DFT results

the gas-phase ligand exchange Sc(Me-amd)Cp2 + AlH3 → ScH(Me-amd)Cp + AlH2Cp (Me-amd: N,N'-dimethylacetamidinate) was studied in ωB97X-D3(BJ), where its reacting Sc-C bond length in reactant 1 equals 2.47 angstrom, its Mayer bond order in reactant 1 of the Sc–C bond involved in the reaction equals 1.74, its Hirshfeld partial charge on the Sc atom of the first reactant equals 0.42 e, its bond distance d(Al–H) (reactant 2, reacting bond) equals 1.59 angstrom, its MBO(Al–H) for the reacting bond in the second reactant equals 0.95 and its charge on the aluminum centre in the second reactant by Hirshfeld partitioning equals 0.49 e.

Within ωB97X-D3(BJ), the reactant complex of the gas-phase protolysis ScCp2Cl + HCl → ScCpCl2 + CpH (singlet) is found to have a scissile Sc–C bond distance of 2.44 angstrom, a MBO(Sc–C) for the bond broken during the reaction of 1.92, a scissile H–Cl bond distance of 1.35 angstrom, a MBO(H–Cl) for the bond broken during the reaction of 0.76, a scandium–chlorine distance for the bond that the reaction forms of 2.79 angstrom and a Mayer bond order for the scandium–chlorine bond established in the course of the reaction of 0.41.